DFT results

With LAK on r2SCAN geometries, we obtain for an In atom (bonded to 5 O at 2.11 to 2.20 Å) in low-density a-InGaZnO4 (ρ = 4.75 g/cm³) (defect-free, melt-quenched sample 3) (remark: such values missed their lab check, which had only other elements; a learned potential made the glass) a nuclear quadrupole interaction constant C_Q(¹¹⁵In) of 285 MHz.